First-principles data

Within r²SCAN+U, FeRuI6 in P-31m is found to have a net magnetic moment of 0.00 μB/atom. CrO₆SrTe in C2, monoclinic was studied in r²SCAN+U, where its net magnetic moment equals 0.00 μB/atom. D022 NbNi₃ was studied in DFT-PBE, where its net magnetic moment equals 0.00 μB/atom. Li2MnNi4Ga3 in R3m was studied in DFT-r2SCAN, where its net magnetic moment equals 0.48 μB/atom. Hg₂MoSe₂ in P3̄m1, trigonal was studied in HSEsol, where its net magnetic moment equals 0.00 μB/atom. Within DFT-PBE, Ba₂BiInS₅ in Cmc2₁, orthorhombic is found to have a net magnetic moment of 0.00 μB/atom. BiNOTh₂ in Cmme, orthorhombic was studied in r²SCANh, where its net magnetic moment equals 0.00 μB/atom. Within DFT-r2SCAN, Cu₇O₈ in Immm, orthorhombic is found to have a net magnetic moment of 0.09 μB/atom.